Calculated properties

With HSE06-D3(BJ)//r2SCAN+rVV10, we obtain for the reaction O-WCl4* + AlHMe2 → O-WHCl3* + AlMe2Cl (ligand swap with a co-reactant; following O-H* + WCl5 → O-WCl4* + HCl; the grafted W is bonded to one O and one OH of the surface) on α-cristobalite SiO2(101) with single silanols (one OH per surface Si) at 4.9 per nm² (lateral cell area of 1.63 nm²) (remark: not checked against measurements) a reactant adsorption energy (negative if bound) of -1.79 eV, an overall reaction energy, from separated reactants to separated products of -0.85 eV, an E(separated products, best site found) − E(separated reactants) of -0.76 eV, an E(adsorbed products) − E(separated reactants), before desorption of -2.00 eV and a product desorption energy of 1.15 eV.